First-principles data

crystal & space group & system & theory & remark & result \\
\hline
gallium aluminum nitride GaAl2N3 & P3m1 & - & PBEsol & - & shear modulus (Hill average) 114.4 GPa; Young's modulus (Hill average) 287.6 GPa; elastic constant C11 389.4 GPa; elastic constant C12 120.0 GPa; elastic constant C13 84.11 GPa \\
Pb2SnSe3 & P-3m1 & on the lattice of Pb2SnS3 & PBE & doubtful & shear modulus (Hill average) 33.71 GPa; Young's modulus (Hill average) 87.50 GPa; elastic constant C11 116.2 GPa; elastic constant C12 38.74 GPa; elastic constant C13 61.14 GPa; elastic constant C33 94.19 GPa \\